When CaCu5-type LaNi$_{5}$ (double counting: fixed, kelvin: 600, wavelength: 250) is calculated with r2SCAN+DMFT at 600 K with a fixed double counting, paramagnetic, from the conductivity under 0.5 eV, the plasma energy ħω_p from σ$_{1}$(ω) below 0.5 eV in dynamical mean-field theory is 4.36 eV.
When PtTeICl (P21/m) is calculated with r2SCAN+rVV10, the LTC in the direction of easiest heat flow at 300 K from the phonon Boltzmann equation at the r2SCAN level is 3.70 W/(m·K).
We ran r2SCAN meta-GGA on the (130) facet of Hf$_{4}$SiN$_{2}$ (Cmcm, no. 63) and found that its work function Φ is 3.62 eV.
When Sc$_{7}$Al$_{3}$ (Immm, no. 71) is calculated with r2SCAN meta-GGA, the spectral width of the hyperbolic region is 0.00 eV, the chroma C* is 6, the CIELAB lightness is 76, the color coordinate a* is 2, the CIE b* is 5 and the smallest principal value of ħω_p is 1.81 eV.